When Zr_{Hf}-O_{i} in monoclinic HfO2 (charge 0, at a 3-fold site of O, C1 symmetry, local vibrational mode: the only one, mainly a stretch of O-O) is calculated with HSE06 at r2SCAN's lattice (remark: its lab check passed, but had no case like this), the harmonic wavenumber is 1007 1/cm.
We ran DFT-PBEsol on the band of the scissor of NH2 bonded to Si (the lower in wavenumber of 2 such; 4 modes per cell) on α-cristobalite SiO2(101) with 4.9 NH2 per nm² (1.6 nm² cell) (remark: such values missed their lab check in r2SCAN+rVV10; one of several forms of this termination) and found that its intensity-weighted mean harmonic frequency is 1503 1/cm.
When the band of the rock of SiH3 bonded to Ge (2 modes per cell) at the reacting site after the step SiH4(g) → SiH3* + H* (at the two atoms of one dimer (bare Si and bare Ge)) on Si(001)-(2×1):H surface (termination intact outside the sites involved) (slab model with a cell area of 2.4 nm²) is calculated with DFT-PBEsol (remark: the product may have lower forms), the intensity-weighted mean harmonic frequency is 479 1/cm.
We ran r2SCAN+rVV10 on the band of the symmetric N-H stretch of NH2 bonded to Mo (one mode per cell) at the reacting site after the step N-MoF5* + NH3 → N-MoF4(NH2)* + HF (earlier: MoF6 binds at N-H and loses F as HF; one surface proton had also moved) on β-Si3N4(0001) surface terminated with 6.0 NH2 and 6.0 NH per nm² (slab model with a cell area of 1.5 nm²) (remark: such values missed their lab check in r2SCAN+rVV10; the product may have lower forms) and found that its harmonic wavenumber is 3495 1/cm, its 0→1 transition wavenumber (Morse oscillator estimate) is 3338 1/cm and its harmonic freq. (deuterated, H → D) is 2524 1/cm.
We ran DFT-r2SCAN on C_{Si}-P_{Si} in 4H-SiC (4H polytype, charge +1, C1 symmetry, local vibrational mode: the 4th highest of 7, mostly of atoms other than the defect's C and P, in a phonon gap) (remark: its lab check passed, but had no case like this) and found that its harmonic wavenumber is 698 1/cm and its harmonic vibrational wavenumber after ¹²C → ¹³C isotopic substitution of the defect's C is 696 1/cm.
We ran RPBE at r2SCAN's lattice on Y_{Al}-H_{i} in α-Al2O3 (space group R-3c, #167) (charge -1, C3 symmetry, local vibrational mode: the highest of 2, an asymmetric Al-H-Y stretch) (remark: rough, as the stretch pulls hard on its neighbours) and found that its harmonic wavenumber is 2442 1/cm.
We ran PBEsol at r2SCAN's lattice on N_{O}-Vac_{In} in InGaZnO4 (space group P2/m, #10) (Ga and Zn ordered in rows, charge +4, C1 symmetry, local vibrational mode: the 2nd highest of 5) (remark: its lab check passed, but had no case like this; the structure may be metastable in r2SCAN) and found that its harmonic wavenumber is 1251 1/cm.
When C_{O}-Zn_{Ga} in monoclinic Ga2O3 (charge +3, at a 4-fold site of Ga and a 3-fold site of O, C1 symmetry, local vibrational mode: the 2nd highest of 3) is calculated with PBEsol at r2SCAN's lattice (remark: its lab check passed, but had no case like this), the harmonic wavenumber is 1355 1/cm.